DFT results

[r2SCAN] Ti4CN (space group Cmmm): crystallographic density Dx = 4.728 g/cm³, avg. NN distance rNN = 2.091 Å, lattice parameter a = 7.039 Å, b-axis length = 7.041 Å, unit-cell parameter c = 3.083 Å, mean bond length between the Ti site and its 3 nearest neighbours = 2.098 Å
[MACE-MPA-0 (machine-learned potential)] ScWN3 (space group C2/m) (remark: doubtful: it relaxed to a cell whose proportions differ from the given one's by over 8%): K0 = 132 GPa
[TPSS] Al₃As₃B₅Sb₅ (space group P3m1): calculated bandgap = 0.00 eV
[PBEsol] CoMnNi₂Pd₂ (space group P2/m), uniaxial strain ∥ [010]: +0.75%: lattice parameter a = 4.382 Å, b-axis length = 2.671 Å, unit-cell parameter c = 6.321 Å, crystallographic density Dx = 9.986 g/cm³, avg. NN distance rNN = 2.520 Å, shortest bond length from Ni to its first coordination sphere = 2.495 Å
[GW (G0W0 from r2SCAN)] K4CdCl6 (space group R-3c), +3% biaxial strain in the (0001) plane: calculated min. direct gap = 6.946 eV
[r2SCAN] AgAlMg₂Se₄ (space group I4̄2m): lowest zone-center optical phonon frequency (negative if imaginary) = 45.57 cm⁻¹
[r2SCAN] PbHfO3 (space group Amm2), on the lattice of PbTiO3: average electron effective mass = 0.30 mₑ
[MS-B86bl] BaGeO₆Os (space group P312), [11̄00]–[112̄0] shear strain: +3.6%: energy difference ΔE with respect to the unstrained lattice = 3.267 meV/atom, σ_shear = 1.905 GPa
[PET-OMat-S (machine-learned potential)] GaSi (space group I4̄m2): average volume per atom = 17.2 Å³ per atom
[r2SCAN] MnP-type palladium monosilicide (space group Pnma): ΔHf = -0.52 eV per atom; vs experimental value: formation enthalpy = -57.8 kJ/mol
[PBE0] Cu2HgTiS4 (space group I-42m), +1.5% uniaxial strain along [100]: calculated bandgap = 1.96 eV
[r2SCAN] NiAuSn (space group I4/mmm): average volume per atom = 17.3 Å³ per atom